Q: What does r2SCAN give for triclinic Ag2SrSiSeS3 (space group P1, #1)?
A: The bulk/shear modulus ratio is 2.63, the longitudinal sound velocity is 3.94 km/s, the transverse acoustic velocity is 1.98 km/s, the average acoustic velocity is 2.22 km/s, the Debye temperature θD is 233 K and the glass limit of κ_lat is 0.55 W m⁻¹ K⁻¹.